Computed values

When PbGe3Te4 [#160] (at p = 3 GPa) is calculated with DFT (PBEsol), the V/N is 26.9 Å³ per atom.